First-principles data

Crystal & Case & Theory & Remark & Result \\
\hline
gas-phase SeCl⁺ production via e⁻ + Se(SiH3)Cl → SeCl⁺ + SiH3 + 2e⁻ & - & PBE0-D3(BJ)//ωB97X-D3(BJ) & not checked against measurements & thermochemical threshold energy at 0 K 12.21 eV \\
the gas-phase silylation MoO2Cl2 + SiH4 → MoO2(SiH3)Cl + HCl & - & transition-state theory with Eckart tunneling on CCSD(T)//ωB97X-D3(BJ) & not checked against measurements; its basis overbinds saddles with such heavy atoms, so the barrier is probably too low & log10 of the rate constant in cm³ molecule⁻¹ s⁻¹ (100 °C, high-pressure limit) -35.8; log10 of the rate constant in cm³ molecule⁻¹ s⁻¹ (200 °C, high-pressure limit) -30.9; log10 of the rate constant in cm³ molecule⁻¹ s⁻¹ (300 °C, high-pressure limit) -27.6; log10 of the rate constant in cm³ molecule⁻¹ s⁻¹ (400 °C, high-pressure limit) -25.3 \\
zinc-blende SiGe & vacancy–H complex (Vac_Si–H_i), an ordered alloy, charge -2, spin 1/2, about Cs symmetry, nucleus: Ge with 3 Si at 2.41 to 2.47 Å and 1 H at 2.69 Å, with the most spin, mean of 2 alike & DD-PBE0 on HSE06 geometries & the isotropic part lacks core polarization & isotropic ⁷³Ge hyperfine coupling a -173 MHz; axial ⁷³Ge hyperfine coupling b (A∥ = a + 2b) -7.49 MHz \\
non-crystalline HfO2 with 6.7 surface OH groups per square nanometer & reaction O-H* + Hf(MeCp)2Me(OMe) → O-Hf(MeCp)2(OMe)* + CH4 (Hf(MeCp)2Me(OMe) = methoxo(methyl)bis(methylcyclopentadienyl)hafnium) at a full inhibitor layer of trimethoxy(propyl)silane (bound by Si(nPr)(OMe)3 + H* → SiC5H13O2* + CH4O; 2.5 per nm²), less one molecule per cell,, 1.19 nm² of surface per supercell & optB88-vdW//r²SCAN+rVV10 & not checked against measurements; one patch of a glass that a learned potential made & reaction energy (from the separated reactants to the adsorbed products) -1.67 eV; reaction energy (from the separated reactants to the separated products) -1.74 eV \\